Computed values

DFT (r2SCAN) predicts that S migration by the interstitial mechanism in rhombohedral LaAlO3 [R-3c] (path: the lowest for long-range travel along one line, charge +2) (remark: rough, as the host's stress is far from linear; a rival form or path lies close; an unconfirmed saddle; not checked against measurements) has a diffusion barrier at -1.5% volume change under isotropic (hydrostatic) strain of 1.883 eV, a diffusion barrier at +1.5% volume change under isotropic (hydrostatic) strain of 1.722 eV and a diffusion barrier at +2% equibiaxial strain in the (001) plane of 1.488 eV.